* gas-phase fragmentation of the Mo(O)H2⁻ anion to O⁻ and neutral MoH2: ωB97M-V//ωB97X-D3(BJ) (remark: not checked against measurements; a ground state's spin is unsure) dissociation energy (T = 0 K) 6.28 eV
* gas-phase dissociation NiF(dmamp)⁺ → NiF + dmamp⁺ (rearranged), dmamp: 1-dimethylamino-2-methyl-2-propoxo: ωB97M-V//ωB97X-D3(BJ) (remark: not checked against measurements) dissociation energy (T = 0 K) 0.81 eV
* the gas-phase dissociation PtCp(OH)⁺ → Pt(OH) + Cp⁺: ωB97M-V//ωB97X-D3(BJ) (remark: not checked against measurements) dissociation energy (T = 0 K) 4.26 eV
* gas-phase dissociation InCl2(OMe)⁺ → InCl2⁺ + OCH3: ωB97M-V//ωB97X-D3(BJ) (remark: not checked against measurements) dissociation energy (T = 0 K) 1.43 eV
* gas-phase reaction TaCl4(OAc)⁻ → TaCl3(OAc)⁻ + Cl: ωB97M-V//ωB97X-D3(BJ) (remark: not checked against measurements; a ground state's spin is unsure) dissociation energy (T = 0 K) 4.68 eV
* the gas-phase dissociation HfCp2(NH2)⁺ → HfCp(NH2)⁺ + Cp: ωB97M-V//ωB97X-D3(BJ) (remark: not checked against measurements) dissociation energy (T = 0 K) 5.37 eV
* gas-phase dissociation GaCl(NEt2)⁺ → GaCl⁺ + NEt2: ωB97M-V//ωB97X-D3(BJ) (remark: not checked against measurements; the ion is at best metastable) dissociation energy (T = 0 K) 3.96 eV
* the gas-phase dissociation Ta(CF3)Cl4⁻ → TaCl4⁻ + CF3: ωB97M-V//ωB97X-D3(BJ) (remark: not checked against measurements; a ground state's spin is unsure) dissociation energy (T = 0 K) 3.10 eV